Formula & Symmetry & Functional & Result \\
\hline
rhombohedral Mn$_{6}$VO$_{12}$ & R$\bar{3}$ & r²SCAN+U & density 5.06 g/cm³ \\
cubic HfMnFe$_{4}$ & F$\bar{4}$3m & r2SCAN meta-GGA & absorption of a small sphere in water (400 to 700 nm) 14 μm²/μm³; absorption of a small sphere in water (700 to 1350 nm) 4.2 μm²/μm³ \\
orthorhombic TiNiB & Cmcm & r2SCAN meta-GGA & nearest neighbours (B–B) 1.75 Å; nearest neighbours (Ni–B) 2.18 Å; nearest neighbours (Ti–B) 2.34 Å \\
orthorhombic TaBr$_{2}$Cl$_{2}$ & Immm & r²SCAN+rVV10 & energy of formation -1.4 eV per atom \\
orthorhombic Pd$_{14}$AgAu & Amm2 & r2SCAN meta-GGA & volume 15 Å³ per atom \\
orthorhombic CsTmMnTe$_{3}$ & Cmcm & r²SCAN+rVV10 & nearest neighbours (Mn–Te) 2.68 Å; nearest neighbours (Tm–Te) 3.05 Å; nearest neighbours (Cs–Te) 3.81 Å \\
tetragonal GaHfTe & P4/nmm & r2SCAN meta-GGA & absorption of a small sphere in water (400 to 700 nm) 11 μm²/μm³; absorption of a small sphere in water (700 to 1350 nm) 9.7 μm²/μm³ \\
orthorhombic KNb$_{3}$O$_{6}$(SeO$_{3}$)$_{2}$ & Pbcm & r²SCAN shifted to the HSE06 gap & onset of direct absorption at 1 per μm 4.11 eV; calculated onset above band gap 0.29 eV; onset of direct absorption at 10 per μm 4.71 eV; direct absorption at 589 nm 0.00 per μm; efficiency of an ideal solar cell 0.5 μm thick by direct absorption 0.0 % \\
orthorhombic CaY$_{2}$ & Cmcm & r2SCAN meta-GGA & plasma frequency 2.05 eV; rms Fermi velocity 2.86 ×10⁵ m/s; resistivity times mean free path 36.1 ×10⁻¹⁶ Ω m²; lowest plasma frequency 1.33 eV; highest plasma frequency 2.84 eV; resistivity times mean free path along best axis 20.2 ×10⁻¹⁶ Ω m² \\
orthorhombic CsLiHfS$_{3}$ & Cmcm & r²SCAN shifted to the HSE06 gap & calculated onset above band gap 0.17 eV; onset of direct absorption at 10 per μm 3.23 eV; direct absorption at 589 nm 0.00 per μm; efficiency of an ideal solar cell 0.5 μm thick by direct absorption 8.6 % \\
monoclinic CsK$_{2}$Mn(PO$_{4}$)$_{2}$ & C2/m & r²SCAN+U & electrons per atom (filled shells, Cs 5p) 5.9; band centre from the valence band top (filled shells, Cs 5p) -6.30 eV; electrons per atom (filled shells, K 3p) 6.0; band centre from the valence band top (filled shells, K 3p) -11.65 eV; electrons per atom (filled shells, Mn 3d) 4.9; band centre from the valence band top (filled shells, Mn 3d) -3.20 eV \\
tetragonal V$_{5}$Ga$_{4}$ & I4/mmm & r2SCAN meta-GGA & interband ε2 (0.5 eV) 30; interband ε2 (0.75 eV) 27; interband ε2 (1 eV) 29; interband ε2 (1.25 eV) 29; interband ε2 (1.5 eV) 29; interband ε2 (2 eV) 28 \\
Sc2ZrO & Cmmm & r2SCAN meta-GGA & states at the Fermi level per eV per atom of its element (Sc 3d) 0.85; states at the Fermi level per eV per atom of its element (Zr 4d) 0.91; states at the Fermi level per eV per atom of its element (O 2p) 0.046 \\
tetragonal BaPtZn$_{2}$Ge & I4mm & r2SCAN meta-GGA & shear modulus 28.8 GPa; Young's modulus 76.4 GPa; Poisson ratio 0.33; density 8.41 g/cm³; hydrostatic bulk modulus 73.0 GPa; universal anisotropy index 0.74 \\
Nd3InS6 & Pnnm & r2SCAN meta-GGA & volume 23 Å³ per atom \\
triclinic C$_{21}$H$_{14}$O$_{5}$ & P$\bar{1}$ & r²SCAN+rVV10 & volume 9 Å³ per atom \\
monoclinic TeSe$_{2}$ & C2/m & r²SCAN+rVV10 & gap slope with pressure -128 meV/GPa; calculated gap slope with log volume 2.48 eV; calculated least direct gap slope with log volume 1.40 eV; hydrostatic bulk modulus 19.3 GPa \\
V6NiIr5 & P2/m & r2SCAN meta-GGA & calculated band gap 0.0 eV \\
triclinic C$_{20}$H$_{20}$CuN$_{10}$O$_{8}$ & P$\bar{1}$ & r²SCAN+rVV10 shifted to the HSE06 gap & onset of direct absorption at 1 per μm 3.31 eV; calculated onset above band gap 0.02 eV; onset of direct absorption at 10 per μm 5.72 eV; direct absorption at 589 nm 0.00 per μm; efficiency of an ideal solar cell 0.5 μm thick by direct absorption 0.7 % \\
monoclinic C$_{4}$H$_{6}$O$_{6}$ & P2$_{1}$ & r²SCAN+rVV10 & mean electron mass 16.00 electron masses \\
K2PaBr2Cl4 & I4/mmm & r²SCAN+rVV10 shifted to the HSE06 gap & onset of direct absorption at 1 per μm 4.46 eV; calculated onset above band gap 1.13 eV; onset of direct absorption at 10 per μm 6.64 eV; direct absorption at 589 nm 0.00 per μm; efficiency of an ideal solar cell 0.5 μm thick by direct absorption 0.0 % \\
trigonal LaGaBr & P$\bar{3}$m1 & r²SCAN+rVV10 & volume 29 Å³ per atom \\
tetragonal ScCo$_{2}$B$_{2}$ & I4/mmm & r2SCAN meta-GGA & field gradient Vzz (Sc) -4.27 ×10²¹ V/m²; field gradient's asymmetry (Sc) 0.00; quadrupole coupling size (Sc) 22.7 MHz; highest NQR line (Sc) 4.87 MHz; field gradient Vzz (Co) 2.21 ×10²¹ V/m²; field gradient's asymmetry (Co) 0.00 \\
rhombohedral CuAu$_{12}$Al$_{6}$ & R$\bar{3}$ & r2SCAN meta-GGA & states at Fermi level with spin-orbit coupling 0.35 per eV per atom \\